First-principles data

## RbO2 (space group I4/mmm)
r²SCAN+rVV10, for the best-conducting or the mean polarisation results
photon energy for an interband contribution of 1 to the imaginary permittivity (light polarized along the best-conducting direction or polarization-averaged): 4.87 eV
energy of the first plasmon for the polarisation of highest conductivity or averaged over polarisations: 0.66 eV

## ZrN (space group P63/mmc)
r²SCAN+rVV10, for the best-conducting or the mean polarisation results
photon energy for an interband contribution of 1 to the imaginary permittivity (light polarized along the best-conducting direction or polarization-averaged): 2.02 eV